DFT results

Formula, Symmetry, System, Theory, Remark, Result
rhombohedral AgNiAsCl, R3m, -, DFT (LDA), "doubtful: the average over energy may be far from the value at the Fermi level itself, and can even change the other way", DOS within ~0.2 eV of EF 0.608 states/eV per atom
orthorhombic TiW, Cmmm, "ε_[010] = -1.5%, uniaxial", DFT (PBEsol), -, DOS within ~0.2 eV of EF 1.369 states/eV per atom; mean Fermi velocity ⟨vF⟩ 4.108 10⁵ m/s; energy relative to the unstrained structure 2.666 meV/atom; uniaxial stress (tension positive) -3.527 GPa
hexagonal NbSiC2, P63mc, -, DFT (r2SCAN), -, DOS within ~0.2 eV of EF 0.410 states/eV per atom
orthorhombic Sn2Cd2Se3Te, Pmmm, +2.25% equibiaxial strain in (001), DFT (LDA), -, DOS within ~0.2 eV of EF 0.199 states/eV per atom
tetragonal Ti3Al5, P4/mmm, -, DFT (PBEsol), -, DOS within ~0.2 eV of EF 0.671 states/eV per atom
hexagonal TaNbN2, P-6m2, -, DFT (PBE), doubtful, DOS within ~0.2 eV of EF 0.076 states/eV per atom
orthorhombic Nb2AsP, Imm2, "ε_[001] = -0.75%, uniaxial", DFT (PBEsol), doubtful, DOS within ~0.2 eV of EF 0.169 states/eV per atom
rhombohedral ZrNbCSi, R3m, -, optB88-vdW, -, DOS within ~0.2 eV of EF 0.733 states/eV per atom; mean Fermi velocity ⟨vF⟩ 3.138 10⁵ m/s